We ran r2SCAN on ordered Ba0.5Ca0.5As in P-6m2, no. 187 and found that its calculated E_gap is 0.21 eV.
We ran HSE06 on Al5P3As2 in C2 (on the lattice of Ga5P3As2) and found that its calculated minimum vertical band gap is 2.591 eV.
We ran HSE06 on Ta2O5 in Cmmm (+1.2% biaxial strain in the (100) plane) and found that its distance from O to its farthest first-shell neighbor is 2.226 Å and its strain perpendicular to the (100) plane is -0.821 %.
When Ba4H4At3I in I4mm is calculated with optB88-vdW (remark: without LO-TO splitting), the top zone-centre optical mode is 837 cm⁻¹.
We ran r2SCAN on CaSe2 in Cmcm, no. 63 and found that its average DOS within approximately ±0.2 eV of the Fermi level is 0.436 states/eV per atom.
We ran HSE06 on Zn4SeTe3 in P3m1 and found that its CBM effective mass is 0.15 m_0.
When CoCuAl in P4/nmm, no. 129 is calculated with PBEsol (remark: without LO-TO splitting), the top zone-centre optical mode is 328 cm⁻¹.
When Ti6InBi in Pm-3, no. 200 is calculated with r2SCAN (remark: without LO-TO splitting), the top zone-centre optical mode is 317 cm⁻¹.